First-principles data

## HfWTc2 in Fm-3m
r2SCAN results
density: 14.51 g/cm^3
decomposition energy (negative if stable): -48 meV/atom
cohesion energy: 7.09 eV atom⁻¹
Fermi-level density of states: 0.26 per eV per atom

## ε-TiO
PBEsol results
density: 5.27 g/cm^3
decomposition energy (negative if stable): -73 meV/atom
Fermi-level density of states: 0.11 per eV per atom
lab value: TiO (cubic, Fm-3m): density = 4.917 g/cm³ (298 K, macroscopic density, quenched from 1000 C, vacancy-containing)

## HfSrP2 in R-3m
r2SCAN results
density: 6.00 g/cm^3
decomposition energy (negative if stable): -55 meV/atom
cohesion energy: 5.16 eV atom⁻¹
Fermi-level density of states: 0.09 per eV per atom

## CdMg2O3 in P-3m1
r2SCAN results
density: 5.49 g/cm^3
decomposition energy (negative if stable): 53 meV/atom
cohesion energy: 4.52 eV atom⁻¹

## Ti2ScN3 in Immm
r2SCAN results
density: 5.05 g/cm^3
decomposition energy (negative if stable): 18 meV/atom
cohesion energy: 6.63 eV atom⁻¹
Fermi-level density of states: 0.34 per eV per atom

## B2 ZnDy
r2SCAN results
density: 8.48 g/cm^3
decomposition energy (negative if stable): -24 meV/atom
Fermi-level density of states: 1.11 per eV per atom

## Ag3SiTe4 in I-42m
r²SCAN+rVV10 results
density: 5.97 g/cm^3
decomposition energy (negative if stable): 30 meV/atom
cohesion energy: 3.09 eV atom⁻¹
Fermi-level density of states: 0.74 per eV per atom

## Cu2ZnSiTe4 in I-4
r2SCAN results
density: 5.70 g/cm^3
decomposition energy (negative if stable): 9 meV/atom
cohesion energy: 3.11 eV atom⁻¹
lab value: Cu2ZnSiTe4 (tetragonal): density = 5.795 g/cm³ (from X-ray cell)

## CaB4O6F2 in P-1
r²SCAN+rVV10 results
density: 2.45 g/cm^3
decomposition energy (negative if stable): 15 meV/atom
cohesion energy: 6.53 eV atom⁻¹

## V7Ti in R-3m
PBEsol results
density: 6.29 g/cm^3
decomposition energy (negative if stable): 39 meV/atom
Fermi-level density of states: 1.87 per eV per atom

## Ba2P2Se6 in P21/c
r2SCAN results
density: 4.54 g/cm^3
decomposition energy (negative if stable): -71 meV/atom
cohesion energy: 3.81 eV atom⁻¹

## CaSb2Te4 in P-1
r²SCAN+rVV10 results
density: 5.66 g/cm^3
decomposition energy (negative if stable): 33 meV/atom
cohesion energy: 3.15 eV atom⁻¹

## Sn4Zr5 in P63/mcm
r2SCAN results
density: 7.69 g/cm^3
decomposition energy (negative if stable): -38 meV/atom
cohesion energy: 5.23 eV atom⁻¹
Fermi-level density of states: 0.48 per eV per atom

## Pd2Ni in I4/mmm
r2SCAN results
density: 11.03 g/cm^3
decomposition energy (negative if stable): 4 meV/atom
cohesion energy: 4.30 eV atom⁻¹
Fermi-level density of states: 0.84 per eV per atom

## MoMg3N4 in I-42m
r2SCAN results
density: 3.63 g/cm^3
decomposition energy (negative if stable): 39 meV/atom
cohesion energy: 4.70 eV atom⁻¹

## Mn3SiC in R-3m
r2SCAN results
density: 5.63 g/cm^3
decomposition energy (negative if stable): 147 meV/atom
cohesion energy: 4.48 eV atom⁻¹
Fermi-level density of states: 0.74 per eV per atom

## ordered InSb0.5P0.5 in I-42d
r²SCAN+rVV10 results
density: 5.35 g/cm^3
decomposition energy (negative if stable): 22 meV/atom
cohesion energy: 3.16 eV atom⁻¹

## Ga3Te in R-3m
r²SCAN+rVV10 results
density: 6.35 g/cm^3
decomposition energy (negative if stable): 202 meV/atom
cohesion energy: 2.91 eV atom⁻¹
Fermi-level density of states: 0.38 per eV per atom

## Ni6FeTi in P4/mmm
r2SCAN results
density: 8.50 g/cm^3
decomposition energy (negative if stable): 36 meV/atom
cohesion energy: 4.92 eV atom⁻¹
Fermi-level density of states: 0.59 per eV per atom

## ZnTe in P6422
r²SCAN+rVV10 results
density: 6.29 g/cm^3
decomposition energy (negative if stable): 141 meV/atom
cohesion energy: 2.49 eV atom⁻¹
lab value: ZnTe (ZnS type, F-43m): cohesive energy = 109 kcal/mol (atomization enthalpy at 298 K, thermochemical cycle); ZnTe (zincblende, F-43m): density = 5.65 g/cm³ (300 K)

## L21 SnMnRh2
r2SCAN results
density: 10.31 g/cm^3
cohesion energy: 4.94 eV atom⁻¹
Fermi-level density of states: 0.29 per eV per atom

## CaTeO3 in P21
r2SCAN results
density: 4.17 g/cm^3
decomposition energy (negative if stable): 16 meV/atom
cohesion energy: 4.69 eV atom⁻¹

## Zr3S4 in Amm2
r2SCAN results
density: 4.77 g/cm^3
cohesion energy: 5.96 eV atom⁻¹
Fermi-level density of states: 0.348 per eV per atom

## Mo2NbTi2 in R-3m
revTPSS results
density: 7.83 g/cm^3
Fermi-level density of states: 1.20 per eV per atom